{"compound": "W2CoB2", "space_group": "Immm", "method": "r2SCAN, quasi-harmonic to first order", "mean linear thermal expansion at 300 K by r2SCAN [10⁻⁶/K]": 5.5, "mean linear thermal expansion from 300 to 1000 K by r2SCAN [10⁻⁶/K]": 6.5, "mean Grüneisen parameter at 300 K by r2SCAN": 1.81, "thermal pressure coefficient at 300 K by r2SCAN [MPa/K]": 5.82}
{"compound": "ZrGeO4 (zirconium germanate)", "space_group": "No. 88", "method": "r2SCAN, quasi-harmonic to first order", "mean linear thermal expansion at 300 K by r2SCAN [10⁻⁶/K]": 4.8, "mean linear thermal expansion from 300 to 1000 K by r2SCAN [10⁻⁶/K]": 6.2, "mean Grüneisen parameter at 300 K by r2SCAN": 1.12, "thermal pressure coefficient at 300 K by r2SCAN [MPa/K]": 3.17, "thermal expansion along a at 300 K by r2SCAN [10⁻⁶/K]": 3.5, "thermal expansion along b at 300 K by r2SCAN [10⁻⁶/K]": 3.5}